Computed values

## monoclinic HfO2 in P21/c, S on O's site next to interstitial N, charge -3, on the O site with 3 Hf at 2.04 to 2.14 Å, atom: Hf with 5 O at 2.04 to 2.46 Å, 1 N at 2.06 Å and 1 S at 2.51 Å, 2.1 Å from the defect
HSE06 ΔSCF on r2SCAN geometries results
remark: such values missed their lab check, which had only other elements; the frozen core may make Hf's shifts 10 to 20% too large
ΔBE(Hf 4f) vs. defect-free bulk: -1.26 eV